Calculated properties

CaMgWMoO8 (I-4)
functional: RPBE
remark: doubtful: it includes the strain energy of another functional's geometry
formation energy referenced to the C2 phases of Ca2WMoO8 and Mg2WMoO8: 59.67 meV/atom